Calculated properties

[r2SCAN ΔSCF on r2SCAN+rVV10 geometries] hydroxyl-covered monoclinic ZrO2(001) with a bridging OH density of 7.5 × 10¹⁴ cm⁻², surface Zr atom (bonded to 6 O, and to O of the adsorbate; 1.1 Å below the adsorbate-free surface's top heavy atom) beside the adsorbed product of the step O-Hf(NMe2)3* + H2O → O-Hf(NMe2)2(OH)* + HNMe2 (earlier: Hf(NMe2)4 binds at O-H and loses NMe2 as HNMe2), surface coverage 0.93 nm⁻² (remark: its lab check passed, but had no case like this; its calibration, in a metal, may not carry over; the product may have lower forms; less sure for a transition metal in a compound): Zr 3d5/2 binding energy (referenced to the vacuum level of the adsorbate-free surface, calibrated to one measured line) = 186.55 eV
[r2SCAN+rVV10] SiO2(101) surface (α-cristobalite) bearing 4.9 OH/nm² as single silanols, reaction O-SbCl2* + Se(SiMe3)2 → O-SbCl(Se(SiMe3))* + SiMe3Cl (ligand swap with a co-reactant; following O-H* + SbCl3 → O-SbCl2* + HCl; the grafted Sb is bonded to one O of the surface), lateral cell area of 1.63 nm² (remark: not checked against measurements; a higher saddle may lie on the way): energy barrier measured from the adsorbed state = 1.18 eV, apparent barrier referenced to separated reactants = 0.15 eV, ΔE‡_rev (adsorbed products) = 1.00 eV, E_a,overall incl. desorption (largest energy increase from any state to a later one) = 1.18 eV
[DFT-r2SCAN] excess chlorine atom in a-Ru80P20, in one cell, at the highest saddle of the easiest endless path, with nearby atoms Ru 2.18, Ru 2.22, Ru 2.23, Ru 2.28, Ru 2.54, Ru 2.71 Å away (remark: a learned potential made the glass; no mode is imaginary here, as the unstable one also moves the host): ν_min of the three Cl modes (host fixed) = 248 cm-1, Cl vibrational frequency (host atoms fixed, middle of three modes) = 366 cm-1, ν_max of the three Cl modes (host fixed) = 407 cm-1
[B3LYP-D4/C-PCM] fifth transition state in the aqueous cleavage of the Si-N bond of Si(NH2)F2-NHSiH3 (a cluster model of silicon nitride) by HF2⁻ with NH4⁺, 3 further explicit waters, etchant at 1 mol/L, its parts already together, associative path; at this point: Si-N breaks: imag. freq. (abs. value) = 62 cm-1
[HSE06-D3(BJ)//r2SCAN+rVV10] hydroxylated hexagonal La2O3(0001), with 10.0 OH per nm², reaction O-H* + O-La(C5H5)2* → (O)2La(C5H5)* + CpH (later ligand exchange; following O-H* + LaCp3 → O-La(C5H5)2* + CpH; the grafted La is bonded to one O and two OH of the surface), 1.20 nm² cell (remark: not checked against measurements): E_rxn to fully separated products = 1.89 eV, energy of reaction to the separated products, best of the sites examined = 1.74 eV, reaction energy, final state = products on the surface before desorption = 1.08 eV, desorption energy of the gaseous product = 0.81 eV
[DFT-r2SCAN] wurtzite AlN (space group P63mc), Si on N's site, charge +1, 2 unpaired electrons: separation between silicon and its 4th closest neighboring aluminum atom = 2.39 Å, spring constant along the line from silicon to the 4th closest aluminum atom = 5.8 eV/Å²
[harmonic transition-state theory on optB88-vdW//rev-vdW-DF2] breakup of surface-bound SiH3Cl into an adsorbed SiH2Cl fragment and one hydrogen adatom on the scandium/silicon-terminated (010) face of ScSi (c the shortest axis, b the longest) (remark: the same calculation in rev-vdW-DF2 missed its lab check on barriers; a lower path, on which other bonds change too, may exist; it probably has a faster way to split; only an estimate, as no saddle converged): 200 °C forward rate constant, log10(k/s⁻¹) = 8.9, 300 °C forward rate constant, log10(k/s⁻¹) = 9.6, 400 °C forward rate constant, log10(k/s⁻¹) = 10.0, log10 of the reverse rate constant in s⁻¹ at 300 °C, per site at unit coverages = 2.9, reactive sticking coefficient at 300 °C (log10) = 0.0
[PBEsol on r2SCAN geometries] bare amorphous Al2O3, one impact of a neutral 15 eV Ar atom, incident along the normal, aimed at a point 0.1 Å from the highest Al atom, on a line that passes 0.10 Å from Al 0.5 Å below the top and 1.69 Å from O at the top, slab at 0 K (remark: not checked against measurements; one trajectory, not a mean; a learned potential made the glass): net energy change of the relaxed slab plus any departed species at rest, relative to the pristine slab and the free projectile = 0.36 eV
[r2SCAN+rVV10 on rescaled r2SCAN geometries] Ta (space group Im-3m, cubic), P_i, PH3 and H2 partial pressures of 1 bar each, compound formation neglected (remark: not checked against measurements; beyond the dilute limit, so only a formal value): common logarithm of the equilibrium P-to-host atom ratio in solid solution at 100 °C = 1.8, common logarithm of the equilibrium P-to-host atom ratio in solid solution at 400 °C = 1.4, common logarithm of the equilibrium P-to-host atom ratio in solid solution at 800 °C = 1.3
[r2SCAN on r2SCAN+rVV10 geometries] clean monoclinic HfO2(-111) slab, surface Hf atom (bonded to 6 O, and to Cl of the adsorbate; 1.3 Å below the adsorbate-free surface's top heavy atom; one of 2 alike) beside intact adsorbed MoOCl4, surface coverage 0.76 nm⁻²: Q_Bader of Hf (ground state) = 2.63 e, Bader charge of Hf with the core hole (hole charge included) = 2.75 e, max–min spread in initial-state Hf 4f7/2 chemical shifts among like atoms = 0.06 eV
[harmonic transition-state theory on r2SCAN+rVV10//rev-vdW-DF2] the reaction CH3CH(CH3)OH* → CH3CH(CH3)O* + H* on Rh(111) precovered with 9.9 F per nm², 1.01 nm² cell (remark: the same calculation in rev-vdW-DF2 missed its lab check on clean surfaces' barriers; any barrier to entering the layer is left out; the slab's lower magnetic state isn't used; may be too fast, as any rise to the separated fragments isn't counted): common logarithm of the reaction probability per surface collision from the gas phase at 300 °C, layer blocking not included = -3.1
[LAK on r2SCAN geometries] amorphous Ga-Zn oxide (Ga:Zn = 1:2), O atom (bonded to 1 Ga and 3 Zn; 2.86 Å from the defect) at an O vacancy holding two H (charge 0; as two H on metals; the missing O was bonded to 1 Ga and 3 Zn; nearest metals Ga at 1.8 Å, Zn at 2.1 Å, Zn at 2.2 Å, Zn at 3.1 Å and Zn at 3.2 Å) (remark: such values missed their lab check; a learned potential made the glass; includes a lasting rearrangement of the glass): ¹⁷O quadrupolar coupling constant C_Q = -2.74 MHz
[ωB97X-D3(BJ)] Ir(Me-amd)(CO)2 + SiH2Cl2 → Ir(Me-amd)(SiH2Cl)Cl(CO)2 oxidative addition in the gas phase, Me-amd: N,N'-dimethylacetamidinate (remark: the path may end in a higher isomer of the product): Hirshfeld (stockholder) charge of iridium in the product = 0.18 e
[DFT-PBEsol] B at interstitial positions of the Σ5 (210)[001] symmetric tilt grain boundary in fcc Cu, uniaxial tensile strain along the GB normal at 0 K with fixed transverse dimensions, one boron atom per 0.14 nm² of GB, bicrystal of 30 sites, 3.6 Å wide at its narrowest, 12 Å between GBs (remark: not checked against measurements; usually a few % past an instability): ideal tensile strength σ_max (peak normal stress) = 22.7 GPa
[r2SCAN ΔSCF on r2SCAN+rVV10 geometries] amorphous InGaZnO4 with a surface OH density of 6.9 nm⁻², surface Zn atom (bonded to 4 O; 2.6 Å below the adsorbate-free surface's top heavy atom) beside the adsorbed product of the step O-H* + O-AlEt2* → (O)2AlEt* + C2H6 (earlier: AlEt3 monomer binds at O-H and loses Et as C2H6), surface coverage 0.86 nm⁻² (remark: its lab check passed, but had no case like this; one small patch, and a learned potential made the glass; the surface is metastable, as it has a lower form; its calibration, in a metal, may not carry over; the product may have lower forms): Zn 2p3/2 binding energy (referenced to the vacuum level of the adsorbate-free surface, calibrated to one measured line) = 1025.95 eV
[DFT-r2SCAN] amorphous Ga-Zn oxide (Ga:Zn = 1:5), Ga atom (with a share of the trapped electrons; neighbours O at 1.85, 1.86 and 1.95 Å; nearest metal Zn at 2.45 Å; 1.65 Å from the defect) at an O vacancy (charge 0; the missing O was bonded to 1 Ga and 2 Zn; nearest metals Zn at 1.6 Å, Zn at 1.6 Å, Ga at 1.6 Å, Zn at 3.2 Å and Zn at 3.4 Å) (remark: not checked against measurements; a learned potential made the glass; with the core hole its sign may differ): ΔE_B(Ga 1s, initial state) with respect to the pristine-film Ga average = 0.49 eV, Ga 1s BE shift (initial state only, same atom, defective minus pristine) = 0.48 eV
[DFT-r2SCAN] Pt atom occupying an Ni site in amorphous Ni50Ta50, mean value over the sites sampled (remark: not checked against measurements; a learned potential made the glass; only 2 sites gave a value; sites were chosen for an easy hop of the host's atom): vacancy binding energy, E_b, with a neighbouring Ni vacancy (positive if attractive) = 0.29 eV, activation barrier for a jump into an adjacent vacant Ni site = 1.79 eV
[DFT-r2SCAN] interfacial S at coincident Cu(111)/W(110), Γ = 1/1.11 atoms/nm², 10:8 interface supercell, twisted by 5.3°, W lattice strained -0.3% and -2.3% (remark: this method missed its lab check; an idealized interface, with no sites tried inside the W; the conductor would break within itself first): Rice-Wang ΔW_sep per solute, solute retained on the cleaved W surface (< 0 embrittling) = -3.37 eV, ΔW_sep (solute on the W fracture surface) = -0.49 J m⁻²
[rev-vdW-DF2] the reaction CH3C(CH3)OH* → CH3C(CH3)O* + H* on Pt(111) (remark: this method missed its lab check): activation barrier relative to the adsorbed reactant = 0.74 eV
[r2SCAN-D4/SMD//B3LYP-D4 with no outer waters] aqueous conversion of [La(C2H4NO2)(OH)(H2O)7]⁺ (tricapped trigonal prismatic, singlet, ligand bound by 1 carboxyl O) to [La(C2H4NO2)(OH)(H2O)3]⁺ (octahedral, singlet, ligand bound by 1 amine N and 1 carboxyl O), balanced by liquid water; ligand, in any protonation state: glycinate (remark: not checked against measurements): ΔG⦵ at 25 °C = 7.0 kJ/mol
[HSE06 ΔSCF on r2SCAN+rVV10 geometries] p(2×2) asymmetric-dimer reconstruction of clean Ge(100), O atom (bonded to C and Si, and to Ge of the surface) of intact adsorbed SiMe3(OMe), surface coverage 0.78 nm⁻² (remark: its lab check passed, but had no case like this): O 1s binding energy (referenced to the vacuum level of the adsorbate-free surface, calibrated to one measured line) = 537.87 eV
[DFT-HSE06] MgO (space group Fm-3m), N on O's site next to a vacancy of Mg, charge 0, spin 1/2, about Cs symmetry, nucleus: Mg with 5 O at 2.01 to 2.09 Å, 2.82 Å from the atom with the most spin (remark: this charge is never the stable one; the isotropic part lacks core polarization): A_iso(²⁵Mg) = -0.10 MHz, anisotropic ²⁵Mg hyperfine coupling constant b (A∥ = a + 2b) = -0.28 MHz
[DFT-r2SCAN] amorphous oxide with a metal composition of In:Ga:Zn = 1:3:6, Zn atom (bonded to 4 O at 1.91 to 2.00 Å), defect-free, melt-quenched sample 6 (remark: such values missed their lab check; a learned potential made the glass; the sign means little, as η is near 1): nuclear quadrupole coupling constant C_Q of ⁶⁷Zn = -11.8 MHz, η_Q = 0.92
[DD-RSH-CAM] BN (space group F-43m), Se on N's site (remark: this charge state isn't settled): d_NN(Se–B) at q = +1 = 1.84 Å, off-center displacement of Se (charge state +1) = 0.00 Å, d_NN(Se–B) at q = 0 = 1.85 Å, off-center displacement of Se (charge state 0) = 0.00 Å
[r2SCAN with HSE06 band edges] wurtzite BeO, Br_O, μ_i = μ_i(pure element) for every species (remark: not converged with the cell's size; not checked against measurements): ΔH_f (E_F = E_VBM + E_g/2) = 8.82 eV, q minimizing the formation energy E_f(q) at E_F = E_g/2 above the VBM = 1 e
[r2SCAN-D4//ωB97X-D3(BJ)] the gas-phase dissociative ionization e⁻ + SiCl3(iPr-amd) → SiCl2(iPr-amd)⁺ + Cl + 2 e⁻, iPr-amd: N,N'-diisopropylacetamidinato (remark: not checked against measurements): reaction threshold energy from thermochemistry at 0 K = 9.07 eV
[r2SCAN+rVV10//rev-vdW-DF2] reaction AlH3(N(CH3)3)* → AlH3* + N(CH3)3* on Al-terminated θ-CuAl2(001) precovered with 6.2 I per nm², lateral cell area: 1.46 nm² (remark: the same calculation in rev-vdW-DF2 missed its lab check on clean surfaces' barriers; the surface itself rearranges; any barrier to entering the layer is left out; no saddle, and the path may rise further): highest energy on the proposed pathway, relative to the vapor-phase reactant = -0.43 eV
[harmonic transition-state theory on rev-vdW-DF2] reaction MoCp2* → Mo(cyclo[CCHCHCHCH])(Cp)* + H* on Mo/Si-terminated tetragonal MoSi2(110) (remark: this method missed its lab check on barriers): 200 °C forward rate constant, log10(k/s⁻¹) = 9.9, 300 °C forward rate constant, log10(k/s⁻¹) = 10.5, 400 °C forward rate constant, log10(k/s⁻¹) = 10.9
[HSE06 on r2SCAN geometries] InAlP2(P-4m2):Te_P 3.12%, 6.8×10²⁰ cm⁻³, ordered alloy, periodically repeated neutral dopants, lattice constants fixed at the undoped r2SCAN values, no SOC (remark: not checked against measurements): E_F − E_C (rigid-band approximation, undoped host at the same electron concentration) = 0.297 eV, rigid-band density of states at the Fermi level of the undoped host at the same electron concentration = 4.6e+21 per eV per cm³
[LDA on PBEsol geometries] NiSi2 (space group Fm-3m, cubic), random substitution of silicon by aluminum, 12.1 defects per 100 lattice sites, i.e. 18% of the Si sublattice: N(E_F) = 0.20 states/(eV atom)
[HISS] a Si vacancy with added H near the interface of SiO2 on Si(001) (model 3), 3.4 Å into the Si from interface 1 (remark: one site in one model; a nearby site is lower; a lower state of another sort isn't counted; includes a wider rearrangement of the stack; its rebonding leaves an atom further out short of a bond; not checked against measurements): H binding energy at fixed charge state q = 0 (free-atom reference, positive = bound) = 3.09 eV, binding energy relative to an isolated H atom with the Fermi level at Si midgap (positive = bound) = 3.09 eV
[r2SCAN+rVV10 on r2SCAN geometries] Nb (space group Im-3m, cubic), cleavage along a (110) plane decorated with H interstitials, Γ_H = 3.24 nm⁻² (1 per 4 primitive 2D cells), cell charge q = 0, cleaved between atomic planes spaced by 2.34 Å (remark: not checked against measurements): W_sep(with H) − W_sep(pure) per H atom for rigid cleavage = -0.14 eV, peak cohesive stress in unrelaxed cleavage, approximated by the stress at r2SCAN's peak-stress opening = 28.7 GPa, relative shift of the maximum traction from the pure-crystal value, estimated at the opening of maximum traction in r2SCAN = 7.4 %